Task: estimate the HSE06 ΔSCF result for a Si atom (bonded to 1 H at 1.52 Å, 1 O at 1.72 Å and 3 Si at 2.36 to 2.43 Å; bonded to the added H; 0.5 Å into the Si from the interface) at interstitial H (charge -1; 0.1 Å into the Si from the interface) in a stack of SiO$_{2}$/Si(110) stack (remark: atoms' shifts narrowly missed their lab check; one small model of the interface; the frozen core made Si's shifts 12% too large in test molecules).
Answer: Si 2p BE shift vs. the same atom without the defect -0.96 eV